Calculated properties

Crystal, Symmetry, Functional, Result
rhombohedral Pt₄Cu, R3̄m, DFT (r2SCAN), interband ε_2 at 3 eV 10; interband ε_2 at 5 eV 4.5
Ba2Pd4InSn3, P-4m2, DFT (r2SCAN), average Bader volume of Ba 26.3 Å^3; average Bader volume of Pd 24.2 Å^3; average Bader volume of In 22.5 Å^3; average Bader volume of Sn 24.4 Å^3